First-principles data

When Fr2CaI2Cl2 [I4/mmm, No. 139] is calculated with r2SCAN+rVV10 shifted to the HSE06 gap, the n_∞ is 1.78, the ion-clamped dielectric constant is 3.16, the n at 589 nm is 1.81, the long-wavelength birefringence is 0.023, the Δn at 589 nm is 0.027 and the Abbe's number is 31.
We ran r2SCAN on SrIrIn2 [Cmcm, No. 63] and found that its plasma frequency ω_p is 4.14 eV, its rms electron group velocity at E_F is 5.82 ×10⁵ m/s, its λ × ρ_0 is 17.6 ×10⁻¹⁶ Ω m², its lowest free-carrier plasma energy is 2.79 eV, its maximum plasma energy ħω_p is 4.75 eV and its resistivity scaling figure of merit ρλ for the best axis is 13.3 ×10⁻¹⁶ Ω m².
When Cs2TiSe3 [Cmcm, No. 63] is calculated with r2SCAN+rVV10, the splitting of the top two valence bands is 0.00 eV.
When RbK2ZrF7 [Cm] is calculated with r2SCAN, the V/N is 18.3 Å3/atom.